DFT results

formula & system & method & remark & segregation energy at the most stable site, relative to the most stable site in bulk Mo (negative = bound) [eV] \\
\hline
bcc Mo Σ13(510)[001] symmetric tilt GB with W solute & GB solute coverage = 1.32 atoms nm⁻² & r2SCAN & this method missed its lab check; the solute's site lies off the boundary plane & 0.03 \\